Calculated properties

| Crystal | Case | Method | Remark | Relative energy ΔE of the reactant complex (free gas + empty glass = 0) [eV] |
|---|---|---|---|---|
| borophosphosilicate glass (BPSG) with 3 B and 2 P atoms per 14 Si atoms (Si₂₈B₆P₄O₇₅ cell) | reaction B-O + CH3OH → B-OCH3 + H-O of one molecule with one B-O bond, single site picked for low TS energy, d(B–O) = 1.38 Å, attacked B coordination 3 O, leaving O coordination 1 B + 1 Si, ∠B–O–Si = 127° | PBE0-D3(BJ) on r2SCAN+rVV10 geometries | not checked against measurements; the glass is a bond-switching model | -0.58 |
| a-C:H with a hydrogen content of 36 at.% (simulation cell C₉₆H₅₄) | reaction C=C + NH3 → C(NH2)-CH of one molecule with one C=C bond, at one 1.35 Å bond picked as typical, with the attacked C bonded to 3 C, and the double bond's other C to 1 H and 2 C at angles of 120° and 124° to the bond | rev-vdW-DF2 on r2SCAN+rVV10 geometries | not checked against measurements; the glass is a bond-switching model | -0.44 |
| GeSe₂ with an amorphous structure | reaction Ge-Se + NH3 → Ge-NH2 + H-Se of one molecule with one Ge-Se bond, scission of a representative 2.4 Å bond, with 4 Se around the attacked germanium and 2 Ge subtending 101° at the leaving selenium | r2SCAN+rVV10 | not checked against measurements; a learned potential made the glass | 0.37 |
| a-Si:H supercell of composition H₁₂Si₁₀₈ (hydrogen atomic fraction 10%) | reaction Si-Si + H2S → Si-SH + H-Si of one molecule with one Si-Si bond, one scissile bond of 2.35 Å, chosen for a low-energy TS, Si under attack linked to 4 Si, leaving-group Si linked to 4 Si at 99°, 104° and 119° to the scissile bond | r2SCAN+rVV10 | not checked against measurements; a learned potential made the glass; some cells of the glass have a lower form | -0.33 |
| SiN:H (Si-rich, amorphous, H content 13 at.%, model Si₅₂N₅₆H₁₆) | reaction Si-H + HCl → Si-Cl + H2 of one molecule with one Si-H bond, one representative 1.48 Å bond, attacked Si coordinated by 1 H and 3 N, leaving H by 1 Si | PBE0-D3(BJ) on r2SCAN+rVV10 geometries | not checked against measurements; the glass is a bond-switching model | -0.50 |
| ZrSiO₄ with an amorphous structure | reaction Si-O + H2 → Si-H + H-O of one molecule with one Si-O bond, local environment of one typical 1.65 Å bond: 4 O around the attacked Si, 1 Si and 2 Zr around the leaving O, whose remaining bonds make 98° and 139° with that bond | r2SCAN+rVV10 | not checked against measurements; a learned potential made the glass; the search is unsure in glasses with a metal | 0.12 |
| GeSe with an amorphous structure | reaction Ge-Ge + HCl → Ge-Cl + H-Ge of one molecule with one Ge-Ge bond, at one 2.52 Å bond picked as typical, with the attacked Ge bonded to 4 Ge, and the leaving Ge to 2 Se and 2 Ge at angles of 85°, 114° and 120° to the bond | rev-vdW-DF2 on r2SCAN+rVV10 geometries | not checked against measurements; a learned potential made the glass | 0.59 |
| BSG (Si₃₀B₈O₇₂, B:Si = 4:15) | reaction B-O + H2 → B-H + H-O of one molecule with one B-O bond, at a single typical bond 1.37 Å long, where the attacked boron has 3 B–O bonds and the leaving oxygen has 1 O–B and 1 O–Si bonds 118° apart | r2SCAN on r2SCAN+rVV10 geometries | not checked against measurements; the glass is a bond-switching model | 0.64 |
| LaAlO₃ with an amorphous structure | reaction Al-O + NH3 → Al-NH2 + H-O of one molecule with one Al-O bond, local environment of one typical 1.79 Å bond: 4 O around the attacked Al, 2 Al and 1 La around the leaving O, whose remaining bonds make 93° and 126° with that bond | PBE0-D3(BJ) on r2SCAN+rVV10 geometries | not checked against measurements; a learned potential made the glass; other bonds change too; the search is unsure in glasses with a metal; includes a lasting rearrangement of the glass | 1.10 |
| CaMgSi₂O₆ with an amorphous structure | reaction Mg-O + NH3 → Mg-NH2 + H-O of one molecule with one Mg-O bond, at one 2.01 Å bond picked for a low transition state, with the attacked Mg bonded to 4 O, and the leaving O to 1 Si, 2 Mg and 1 Ca at angles of 87°, 113° and 126° to the bond | r2SCAN+rVV10 | not checked against measurements; a learned potential made the glass; other bonds change too; the search is unsure in glasses with a metal | -0.55 |
| amorphous phosphosilicate with a 1:8 phosphorus-to-silicon atom ratio (represented by Si₃₂P₄O₇₄) | reaction Si-O + H2S → Si-SH + H-O of one molecule with one Si-O bond, scission of a representative 1.61 Å bond, with 4 O around the attacked silicon and 2 Si subtending 158° at the leaving oxygen | rev-vdW-DF2 on r2SCAN+rVV10 geometries | not checked against measurements; the glass is a bond-switching model | -0.14 |
| a-SiCN:H (21 at.% H, Si₄₆N₃₂C₂₆H₂₈) | reaction Si-N + HCl → Si-Cl + H-N of one molecule with one Si-N bond, at one 1.71 Å bond picked for a low transition state and as typical, with the attacked Si bonded to 1 H and 3 N, and the leaving N to 1 H and 2 Si at angles of 92° and 131° to the bond | r2SCAN on r2SCAN+rVV10 geometries | not checked against measurements; the glass is a bond-switching model; this glass's gap and easiest reactions may be those of defects | -0.29 |